Simulation summary

crystal, space group, theory, remark, result
Sc₂YAlO₆, "R3̄, No. 148", MS2, doubtful, directional harmonic mean hole mass ⟨1/m_h*⟩⁻¹ 1.424 m0
Sr3NiO4, Pm-3m, TASK, not the ground state, directional harmonic mean hole mass ⟨1/m_h*⟩⁻¹ 1.023 m0; largest single-site spin moment (m_max) 1.709 Bohr magnetons